DFT results

Calculations on the orthorhombic perovskite caesium calcium iodide(1 0 0) surface (top layer 2 I, then Cs) with r2SCAN+rVV10 yield an outward shift δz of outer I atoms with respect to mid-slab of -0.10 Å. With DFT (r2SCAN), we obtain for the MAB phase manganese aluminium boride(0 0 1) surface (top layer a half layer of Mn, then AlB2) an outward shift δz of outer Mn atoms with respect to mid-slab of -0.01 Å. With DFT (r2SCAN), we obtain for the SrAuAl2(0 1 0) surface (space group Cmcm) (top layer Sr, then 2 Al) an outward shift δz of outer Sr atoms with respect to mid-slab of -0.10 Å. With DFT (r2SCAN), we obtain for the Hf3ZnN(0 1 0) surface (space group Cmcm) (top layer Zn, then 2 Hf) an outward shift δz of outer Zn atoms with respect to mid-slab of 0.26 Å.